Computed values

the complex formed between TaF5 and CH3 prior to the gas-phase abstraction yielding TaF4 and CH3F (doublet) was studied in ωB97X-D3(BJ), where its Ta-F distance (bond that the reaction breaks) equals 1.88 Å, its Ta-F Mayer bond order (bond that the reaction breaks) equals 1.03, its C-F distance (bond that the reaction forms) equals 2.96 Å and its C-F Mayer bond order (bond that the reaction forms) equals 0.00. Within ωB97X-D3(BJ), gaseous TaF2⁺ (triplet, cation of: tantalum difluoride) is found to have a Ta-F distance (center to ligand) of 1.809 Å and a F-Ta-F angle of 125 degrees.